Simulation summary

LDA run on Mo2TaN3 (space group No. 187) finished: formation energy per atom = -1.0 eV per atom
PET-OMat-S (machine-learned potential) run on Pd3Pt3Si2 (space group No. 47) finished: formation energy per atom = -0.4 eV per atom